Formula	Symmetry	System	Functional	Result
Ti6HfNb2In3	Cmmm, No. 65	-1.2% equibiaxial strain in (001)	r2SCAN	longest distance from Ti to its first shell of neighbours 3.594 Å; strain normal to the (001) plane 1.540 %
Ti2VSi3	Amm2, No. 38	under 8 GPa	r2SCAN	longest distance from Ti to its first shell of neighbours 2.847 Å; change in volume -4.582 %
TiTa3Si2	Fmm2, No. 42	+1% equibiaxial strain in (001)	r2SCAN	longest distance from Ti to its first shell of neighbours 3.325 Å; strain normal to the (001) plane -0.595 %
TiNb5	Cmmm, No. 65	under 7.5 GPa	r2SCAN	longest distance from Ti to its first shell of neighbours 2.837 Å; change in volume -4.193 %